Computed values

We ran r²SCAN on the rearranged defect that replaces one Al with C in Pd₂Al₃ intermetallic [#164] (remark: not checked against measurements) and found that its formation energy relative to that of off-center C on Al's site, at the 1a Al site is -0.83 eV.